Calculated properties

At the DFT (LDA) level, a bilayer of WSSe (S-W-Se from the bottom) on MoSSe (Se-Mo-S from the bottom) sliding from AbA BaB to AbA CbC stacking (sites lettered from the bottom, anions in capitals, strained to a common lattice) (remark: not checked against measurements) shows a peak interlayer shear stress (out of AbA BaB stacking) of 648 MPa.